Calculated properties

| crystal | space group | method | formation energy [eV per atom] | lab value |
|---|---|---|---|---|
| TlCuHfS3 | Pnma | r2SCAN | -1.17 | - |
| V2Ru4CuGe | P4/mmm, no. 123 | r2SCAN | -0.30 | - |
| Zr2BeGeTe | P-6m2, no. 187 | r2SCAN+rVV10 | -0.88 | - |
| La4InS3 | Pm-3m | r2SCAN | -1.90 | - |
| SrRuO3 | Pnma | r2SCAN | -2.05 | - |
| MgMo2N3 | P63/mmc | PBEsol | -0.85 | - |
| CaYbCdSb2 | Cmc2_1, no. 36 | r2SCAN+rVV10 | -0.92 | - |
| MgTe3 | Cmcm | HSEsol | -0.33 | - |
| LuYFe4 | F-43m, no. 216 | r2SCAN | 0.00 | - |
| Bi3SbTe6 | P21/m | r2SCAN+rVV10 | -0.19 | - |
| BaPt2As | I4_1/amd, no. 141 | r2SCAN+rVV10 | -0.84 | - |
| MgIr8Al7 | P4/mmm, no. 123 | r2SCAN | -1.01 | - |
| NaH | F-43m, no. 216 | r2SCAN | -0.22 | NaH (Fm-3m): formation enthalpy = -13.6 kcal/mol (298 K) |
| K4CuIn5Se10 | Cc, no. 9 | r2SCAN+rVV10 | -0.95 | - |
| KInTe2 | P3m1, no. 156 | r2SCAN+rVV10 | -0.62 | - |
| TiMoC2 | I4_1/amd, no. 141 | PBEsol | -0.51 | - |
| CmVO4 | I4_1/a, no. 88 | r2SCAN+U | -3.09 | - |
| fergusonite GdNbO4 | - | r2SCAN | -3.41 | - |
| BaLaNb2O3N3 | Pmc21 | r2SCANh | -2.35 | - |
| Sc3ZnAl7Ge | I4/mmm, no. 139 | r2SCAN | -0.44 | - |
| In2SeS2 | R-3m, no. 166 | r2SCAN+rVV10 | -0.71 | - |
| AlSn2F7 | C2/m | r2SCAN | -2.96 | - |
| InSbSeS2 | Pnma, no. 62 | r2SCAN+rVV10 | -0.53 | - |
| ZnAuSCl | Pmc2_1, no. 26 | HSEsol | -0.73 | - |
| TaVO5 | P21/c | r2SCAN+U | -2.79 | - |
| CdV2O6 | C2/m, no. 12 | r2SCAN | -2.30 | - |
| half-Heusler HfIrBi | - | r2SCAN+rVV10 | -0.70 | - |
| ScTi2 | P6/mmm, no. 191 | r2SCAN | 0.08 | - |
| SrSb2Te8Se2 | C222_1, no. 20 | r2SCAN | -0.31 | - |
| GaAlSe3 | P-3m1 | r2SCAN+rVV10 | -0.82 | - |
| PtI2 | Pnnm | r2SCAN | -0.18 | PtI2 (phase not stated): formation enthalpy = -17.15 kJ/mol (298 K) |
| Ta5SiSb2 | I4/mcm, no. 140 | r2SCAN+rVV10 | -0.26 | - |